Crystal & Symmetry & Case & measured & Theory & Average lattice thermal conductivity at 300 K from the Boltzmann transport equation with a machine-learned potential [W/(m K)] & κL along the highest-κL direction (BTE, MLIP, 300 K) [W/(m K)] & Lattice contribution to the thermal conductivity at 300 K, minimized over direction (Boltzmann equation, ML interatomic potential) [W/(m K)] & κL,max/κL,min at 300 K (MLIP, BTE) & Mean phonon thermal conductivity κph at 300 K for isotopically pure material (Boltzmann transport, machine-learned force field) [W/(m K)] & Mode-averaged relative phonon linewidth ⟨Γ/ω⟩ (MLFF + BTE, 300 K) [%] \\
\hline
tetragonal CuInSi2P4 & I-4 & temperature: 300 & - & Boltzmann equation in PET-MAD, on a structure that the potential relaxed and DFT didn't & 15.34 & 15.75 & 14.54 & 1.08 & 15.43 & 0.9 \\
rhombohedral potassium lanthanum fluoride & R-3m & temperature: 300 & - & Boltzmann equation in PET-MAD, on a structure that the potential relaxed and DFT didn't & 3.17 & 3.96 & 1.59 & 2.50 & 3.17 & 4.6 \\
KCaBi & P4/nmm & temperature: 300 & - & Boltzmann equation in PET-MAD, on a structure that the potential relaxed and DFT didn't & 1.53 & 1.85 & 0.89 & 2.08 & 1.55 & 2.8 \\
KSbB2O6 & R-3 & temperature: 300 & - & Boltzmann equation in PET-MAD, on a structure that the potential relaxed and DFT didn't & 6.60 & 8.95 & 1.90 & 4.71 & 6.68 & 1.6 \\
monoclinic strontium fluoroberyllate & P21/c & temperature: 300 & - & Boltzmann equation in PET-MAD, on a structure that the potential relaxed and DFT didn't & 1.05 & 1.18 & 0.95 & 1.25 & 1.05 & 7.5 \\
ZnTiO3 & R3c & temperature: 300, grain: 20 & - & Boltzmann equation in PET-MAD, on a structure that the potential relaxed and DFT didn't & 5.07 & 5.48 & 4.86 & 1.13 & 5.11 & 3.5 \\
rhombohedral CoSc7I12 & R-3 & temperature: 300 & - & Boltzmann equation in PET-MAD, on a structure that the potential relaxed and DFT didn't & 0.78 & 1.04 & 0.65 & 1.60 & 0.78 & 2.9 \\
SrBe2P2 & I4/mmm & temperature: 300 & - & Boltzmann equation in PET-OMAD (on a structure that the potential relaxed and DFT didn't) & 4.60 & 5.60 & 2.80 & 2.01 & 4.70 & 3.3 \\
trigonal CaMg2As2 & P-3m1 & temperature: 300, grain: 50 & - & Boltzmann equation in PET-MAD, on a structure that the potential relaxed and DFT didn't & 6.61 & 7.17 & 5.49 & 1.31 & 6.70 & 1.1 \\
tetragonal Na4UO5 & I4/m & temperature: 300 & - & Boltzmann equation in PET-OMat, on a structure that the potential relaxed and DFT didn't & 4.44 & 5.71 & 3.80 & 1.50 & 4.44 & 4.3 \\
chalcopyrite cadmium germanium arsenide & - & temperature: 300, grain: 50 & thermal conductivity 4.2 W/(m K) (298 K) & Boltzmann equation in PET-MAD (on a structure that the potential relaxed and DFT didn't) & 8.20 & 8.30 & 8.10 & 1.03 & 8.30 & 1.2 \\
TlLaW2O8 & I-4 & temperature: 300 & - & Boltzmann equation in PET-MAD, on a structure that the potential relaxed and DFT didn't & 1.68 & 1.80 & 1.44 & 1.25 & 1.69 & 3.6 \\
tetragonal NaBa2CuO4 & P4/mmm & temperature: 300 & - & Boltzmann equation in PET-MAD (on a structure that the potential relaxed and DFT didn't) & 4.70 & 5.20 & 4.40 & 1.19 & 4.70 & 2.2 \\
orthorhombic RhAsS & Pmn21 & temperature: 300 & - & Boltzmann equation in PET-MAD, on a structure that the potential relaxed and DFT didn't & 36.19 & 42.02 & 28.46 & 1.48 & 36.32 & 0.3 \\
tetragonal LiCu2VS4 & P-42m & temperature: 300 & - & Boltzmann equation in PET-MAD, on a structure that the potential relaxed and DFT didn't & 6.26 & 8.61 & 1.57 & 5.48 & 6.31 & 2.3 \\
rhombohedral Cs3SbTe3 & R3m & temperature: 300 & - & Boltzmann equation in PET-MAD (on a structure that the potential relaxed and DFT didn't) & 0.30 & 0.50 & 0.20 & 2.06 & 0.30 & 4.6 \\
orthorhombic KCuPdO2 & Pnma & temperature: 300 & - & Boltzmann equation in PET-MAD, on a structure that the potential relaxed and DFT didn't & 1.93 & 3.36 & 0.60 & 5.62 & 1.96 & 4.3 \\
orthorhombic Na3CdSbTe & Pmc21 & temperature: 300 & - & Boltzmann equation in PET-MAD, on a structure that the potential relaxed and DFT didn't & 0.58 & 0.71 & 0.50 & 1.42 & 0.58 & 5.4 \\
trigonal MgPtTeO6 & P312 & temperature: 300, grain: 20 & - & Boltzmann equation in PET-MAD (on a structure that the potential relaxed and DFT didn't) & 14.50 & 19.10 & 5.40 & 3.52 & 14.80 & 1.1 \\
orthorhombic ScGaSe2S & Pmn21 & temperature: 300 & - & Boltzmann equation in PET-OMAD (on a structure that the potential relaxed and DFT didn't) & 5.40 & 8.50 & 2.70 & 3.16 & 5.50 & 1.4 \\
orthorhombic Fr3AgSi4 & Pmmn & temperature: 300 & - & Boltzmann equation in PET-MAD, on a structure that the potential relaxed and DFT didn't & 0.48 & 0.84 & 0.21 & 3.96 & 0.48 & 4.5 \\
orthorhombic Na2SiAs2 & Ibam & temperature: 300 & - & Boltzmann equation in PET-OMAD, on a structure that the potential relaxed and DFT didn't & 1.07 & 1.40 & 0.85 & 1.66 & 1.08 & 6.4 \\
hexagonal LiTcN2 & P63/mmc & temperature: 300 & - & Boltzmann equation in PET-MAD, on a structure that the potential relaxed and DFT didn't & 21.85 & 28.75 & 8.05 & 3.57 & 21.99 & 1.7 \\
rhombohedral LaDy3Ge3S12 & R3c & temperature: 300 & - & Boltzmann equation in PET-OMat, on a structure that the potential relaxed and DFT didn't & 0.43 & 0.61 & 0.34 & 1.76 & 0.43 & 4.4 \\